Formula, Space group, System, Method, Result
RuCu3Al8, Pm-3m, "Cd_{Al} defect, site fraction 1/32", MACE-MPA-0 (machine-learned potential), substitution energy E_sub 1.0 eV
InAl5P4Sb2, P3m1, "Te_{Sb} defect (next to 1 Al and 3 In), site fraction 1/6", DFT-r2SCAN, lattice parameter a 4.046 Å; c 20.26 Å; ⟨d⟩ from the doped site to its 4 NNs 2.781 Å; lattice volume change on a per-atom basis -0.349 %